First-principles data

When SiTe2 in P21/c is calculated with r2SCAN+D3(BJ), the heat of formation is -0.1 eV atom⁻¹.

When Co4NbW in F-43m is calculated with MACE-MPA-0 (machine-learned potential), the heat of formation is -0.1 eV atom⁻¹.

We ran DFT (PBEsol) on CdHgSe4Sn2 in P2/m and found that its heat of formation is -0.3 eV atom⁻¹.

When Ag2SiSrTe4 in I222 is calculated with WC, the heat of formation is -0.4 eV atom⁻¹.

When FeMnV in P4/nmm is calculated with DFT (PBEsol), the heat of formation is -0.1 eV atom⁻¹.

We ran MACE-MPA-0 (machine-learned potential) on B4Fe3Mo in P-1 and found that its heat of formation is -0.3 eV atom⁻¹.

We ran MS2 on Ag2BeHfS4 in I-42m (remark: doubtful: it includes the strain energy of another functional's geometry) and found that its heat of formation is -0.8 eV atom⁻¹.

When Pd2AgSb in P4/mmm is calculated with hybrid DFT (HSE06) (remark: doubtful: it includes the strain energy of another functional's geometry), the heat of formation is -0.4 eV atom⁻¹.

We ran DFT (r2SCAN) on CaCl4Cu in I4/mcm and found that its heat of formation is -1.7 eV atom⁻¹.

When HSY in P-6m2 is calculated with hybrid DFT (HSE06) (remark: doubtful: it includes the strain energy of another functional's geometry), the heat of formation is -1.7 eV atom⁻¹.

When NbS5TeW2 in P3m1 is calculated with DFT (r2SCAN) (remark: doubtful: it includes the strain energy of another functional's geometry), the heat of formation is -0.8 eV atom⁻¹.

When Bi2ScTe4 in R-3m is calculated with r2SCAN+rVV10, the heat of formation is -0.5 eV atom⁻¹.